First-principles data

Compound & Space group & System & Method & Remark & Result \\
\hline
CrWTa$_4$ & P4/mmm, No. 123 & - & r2SCAN meta-GGA & - & density of states within about 0.2 eV of the Fermi level 1.018 states/eV per atom \\
Sb$_6$SeTe$_8$ & C2/m, No. 12 & isolated sheet, 2L & HISS & - & electron effective mass 0.11 electron masses \\
Sn$_3$Ge$_2$SiN$_8$ & R3m, No. 160 & neutral vacancy on the N sublattice (site 3 of 4), supercell of 56 atoms & GAM & doubtful: the moment doesn't fit the electron count, so bands are partly filled on this k-mesh & calculated widest gap near the Fermi level 0.683 eV; calculated gap between filled and empty levels 0.000 eV \\
(100) Al$_3$V$_5$ surface & I-4m2, No. 119 & 9.2 Å slab & PET-OMAD-S (machine-learned potential) & - & surface energy 2.2 J/m² \\
(110) InAuHf surface & I4/mmm, No. 139 & 4.8 Å slab & r2SCAN meta-GGA & - & surface energy 1.2 J/m² \\
(11-20) Ni$_3$Pt$_2$Co surface & P3m1, No. 156 & 7.9 Å slab & HSE06 hybrid DFT & - & density of states within about 0.2 eV of the Fermi level 0.265 states/eV per atom; spin polarisation near the Fermi level -23.58 %; largest spin moment on one atom 2.358 μB \\
Al$_3$Au$_3$La & Pmmn, No. 59 & - & PET-OMat-S (machine-learned potential) & - & volume 20 Å³ per atom \\
ZrCu2Si2 & I4/mmm & (100) surface, 9.3 Å film & r2SCAN+SOC & - & density of states within about 0.2 eV of the Fermi level 0.461 states/eV per atom \\
NiSiP2 & P-4m2 & neutral P-on-Ni antisite, 32-atom cell, from the pure elements & PET-OMat-S (machine-learned potential) & - & formation energy 0.8 eV \\
(10-10) SnAuSc surface & P6$_3$mc, No. 186 & 15.7 Å slab & r2SCAN+D3(BJ)-ATM & - & surface energy 1.6 J/m² \\
Al$_4$AgCu$_3$O$_8$ & R-3m, No. 166 & - & DFT (PBEsol) & - & bulk modulus 178 GPa \\
In6AlP3As4 & Cm & neutral P vacancy (site 2 of 3), 42-atom cell & HSE06 hybrid DFT & - & density of states within about 0.4 eV of the Fermi level 0.306 states/eV per atom \\
(110) TaY$_4$N$_5$ surface & I4, No. 79 & 5.3 Å slab & DFT (PBEsol) & - & surface energy 1.9 J/m² \\
Ti$_2$PSe$_2$ & R-3m, No. 166 & isolated sheet, 3L & DFT-LDA & - & calculated band gap 0.0 eV \\
(001) Cr$_2$V surface & I4/mmm, No. 139 & 8.6 Å slab & PBEsol+DMFT & - & largest lasting moment of a d shell in the paramagnet 2.204 μB; largest instantaneous moment of a d shell 2.951 μB \\
(010) InAu$_3$Y$_3$Mg$_2$ surface & Amm2, No. 38 & 6.5 Å slab & HSE06 hybrid DFT & doubtful: it includes the strain energy of another functional's geometry & surface energy 1.4 J/m² \\
Cd$_4$OF$_6$ & P4$_2$/nmc, No. 137 & neutral vacancy on the Cd sublattice, supercell of 44 atoms & HSE06 hybrid DFT & doubtful & calculated widest gap near the Fermi level 1.966 eV \\
Hf3Sb & I-4 & (110) surface, 15.7 Å film & PET-OMat-S (machine-learned potential) & - & surface energy 1.3 J/m² \\
(100) Ti$_6$C$_2$N surface & P4$_2$/mnm, No. 136 & 7.4 Å slab & HISS & doubtful: it includes the strain energy of another functional's geometry & surface energy 3.0 J/m² \\
Sn$_2$NiAuPd & P3m1, No. 156 & Pb replacing Sn (next to 3 Ni and 3 Pd), 1 out of 12 & HSE06 hybrid DFT & - & density of states within about 0.4 eV of the Fermi level 0.268 states/eV per atom \\
Ti$_4$Hf$_3$CN$_6$ & R3m, No. 160 & - & DFT-LDA & - & density of states within about 0.4 eV of the Fermi level 0.360 states/eV per atom \\
V5Cr & P63/mmc & (10-10) surface, 12.8 Å film & DFT-LDA & doubtful: it includes the strain energy of another functional's geometry & surface energy 3.1 J/m² \\
(001) Ga$_2$Zn$_3$Ag$_2$ surface & C2/m, No. 12 & 19.6 Å slab & HSE06 hybrid DFT & - & work function 4.3 eV \\
(110) Ru$_2$GeSi surface & Fm-3m, No. 225 & 4.2 Å slab & DFT (PBEsol) & doubtful & density of states within about 0.2 eV of the Fermi level 0.971 states/eV per atom \\